1. Li2AgCl3 (Immm, #71), (010) face, d_slab = 7.9 Å: HSE E_vac − E_VBM 6.77 eV
2. PbSe, freestanding sheet: GGA-PBE (remark: doubtful) electron affinity χ 4.50 eV